DFT results

Calculations on Hf4PdCu in P4/mmm with DFT (PBEsol) yield a lowest optical phonon at the zone centre (negative if imaginary) of 58.16 cm⁻¹.

Calculations on YAgAl in P-6m2 with MACE-MPA-0 (machine-learned potential) yield a volume of 22 Å³ per atom.

With r2SCAN meta-GGA, we obtain for MgZrRhGa in F-43m (remark: doubtful: two programs disagree under PBEsol) a refractive index at 589 nm of 3.111.

With DFT-LDA, we obtain for Mg9Si5 in P63/m (remark: doubtful: it includes the strain energy of another functional's geometry) a formation energy of -0.1 eV per atom.

Calculations on Bi2Te2Se in Cm with r2SCAN+rVV10 (remark: doubtful: it includes the strain energy of another functional's geometry) yield an energy of mixing from Bi2Te3 and Bi2Se3 in the R3m structure of 11.50 meV/atom.

With DFT (PBEsol), we obtain for Zn substituting for Ni in SrVNiAs2 in I-4m2 (1 in 5) a substitution energy of 0.8 eV.

Calculations on Cs2Rb3CuSb2 in R3m with HSE06 hybrid DFT yield an energy of mixing from Cs5CuSb2 and Rb5CuSb2 in the R-3m structure of -10.94 meV/atom.

With r2SCAN+D3(BJ)-ATM, we obtain for Mg3CdTa2Pd18 in I4mm a density of states within about 0.4 eV of the Fermi level of 0.648 states/eV per atom.

Calculations on the (010) surface of RuRhPtAl3 in Amm2 (4.2 Å film) with DFT-LDA yield a density of states within about 0.2 eV of the Fermi level of 0.633 states/eV per atom.

Calculations on the point defect Na_Rb in RbKPtTe2 in Imm2 (substitution level 1/8) with PET-OMat-S (machine-learned potential) yield a substitution energy of 0.4 eV.

With DFT (PBEsol), we obtain for Ca4BiTe2Br(100) surface in I4/mmm (film thickness 6.3 Å) an ionization energy of 4.4 eV.

Calculations on manganese(II) nitride(0001) surface in R-3c (film thickness 6.8 Å) with DFT (PBEsol) yield a magnetic moment of 1.0 μB per atom.

With r2SCAN meta-GGA, we obtain for YLuCl6 in Fm-3m a formation energy of -2.5 eV per atom.

Calculations on Ir2Sn3(010) surface in C2/c (film thickness 9.0 Å) with DFT (PBEsol) yield a work function of 4.3 eV.

Calculations on Rb2CaZn2S4(010) surface in C2/m (film thickness 7.9 Å) with mBEEF (remark: doubtful: it includes the strain energy of another functional's geometry) yield a surface energy of 0.6 J/m².

Calculations on the point defect Sr_Cd in cadmium diarsenide in I4122 (substitution level 1/16) with DFT-LDA (remark: doubtful: it includes the strain energy of another functional's geometry) yield a substitution energy of -1.9 eV.

Calculations on Ba2ScO4(001) surface in I4/mmm (film thickness 13.2 Å) with AM05 yield a density of states within about 0.2 eV of the Fermi level of 1.236 states/eV per atom.

Calculations on 1T-tin diselenide with PBE0 yield a calculated widest gap near the Fermi level of 2.168 eV and a calculated gap between filled and empty levels of 2.168 eV. In the lab, it shows a band gap of 1.02 eV.

Calculations on BaTiNiP2 in I-4m2 with HSEsol yield a calculated widest gap near the Fermi level of 0.300 eV and a calculated gap between filled and empty levels of 0.300 eV.

With rVV10, we obtain for Mo substituting for Zr in ZrTiTe4 in P2/m (1 in 4) a density of states within about 0.4 eV of the Fermi level of 0.494 states/eV per atom, a spin polarisation near the Fermi level of 5.22 %, a net spin moment of the cell of 2.316 μB and a largest spin moment on one atom of 1.555 μB.

With DFT (PBEsol), we obtain for a neutral H vacancy (6-fold site) in Rb5H3Cl2 in C2/m (30-atom cell) a net spin moment of the cell of 1 μB and a largest spin moment on one atom of 0.018 μB.

With PET-OMat-S (machine-learned potential), we obtain for LaCo2AsN(100) surface in Cmcm (film thickness 5.6 Å) a surface energy of 1.3 J/m².

Calculations on Cd2Al8As7PS2 in Pm with MS0 yield an electron effective mass of 0.35 electron masses.

With r2SCAN meta-GGA, we obtain for Pb substituting for In (8-fold site) in In in P63/m (1 in 24) (remark: doubtful: the cells may differ in a second way, such as a distortion that only some of them made, so their differences needn't come from the stated change) a lattice constant a of 9.111 Å, a lattice constant c of 4.734 Å and a change in volume per atom of 0.520 %.